First-principles data

[RPBE + transition-state theory with r²SCAN vibrations] missing aluminum atom on the D022 Al3Nb(110) surface terminated by aluminum, lowest-energy termination, no surface reconstruction (remark: the same calculation in r2SCAN missed its lab check on pure metals' adatoms): log10 D_defect (cm²/s) at 300 °C, ∥ [-110] = -8.3, common logarithm of the surface mass-transport product δD (cm³/s) for diffusion along [-110] in stoichiometric material at 100 °C = -35.8, common logarithm of the surface mass-transport product δD (cm³/s) for diffusion along [-110] in stoichiometric material at 300 °C = -26.6, common logarithm of the surface mass-transport product δD (cm³/s) for diffusion along [-110] in stoichiometric material at 400 °C = -24.0